{"compound": "I-AuBr", "system": "+2% isotropic strain within the (110) plane", "method": "DFT-LDA", "remark": "doubtful: it relaxed to a cell whose proportions differ from the given one's by over 8%", "strain energy [meV per atom]": 1.570, "mean in-plane normal stress in the tension-positive convention [GPa]": 0.499}
{"compound": "ordered Ge₁.₅Si₁.₅N₄", "space_group": "Imm2", "system": "-4.5% strain along [100], no Poisson relaxation", "method": "GGA-PBE", "remark": "doubtful", "strain energy [meV per atom]": 34.71}
{"compound": "Mg₄O₈SiSn", "space_group": "P3m1", "system": "+0.5% [0001] uniaxial strain", "method": "MACE-MPA-0 (machine-learned potential)", "strain energy [meV per atom]": 0.222, "uniaxial stress (+ tensile, − compressive) [GPa]": 1.217}
{"compound": "Cu₃In₅", "space_group": "Pm", "system": "-0.5% isotropic strain within the (001) plane", "method": "PET-OMat-S (machine-learned potential)", "strain energy [meV per atom]": 0.183, "mean in-plane normal stress in the tension-positive convention [GPa]": -0.280}